Simulation summary

1. α-cristobalite SiO₂(101) surface with a single-silanol density of 4.9 nm⁻², reaction O-H* + Co(EtCp)2 → O-Co(EtCp)* + EtCpH (first ligand exchange), slab model with a 1.63 nm² lateral cell: HSE06-D3(BJ)//r²SCAN+rVV10 (remark: not checked against measurements) energy of adsorption before reaction, with negative values for bound states -0.96 eV, product-complex energy relative to the separated reactants (products adsorbed, not yet desorbed) -0.19 eV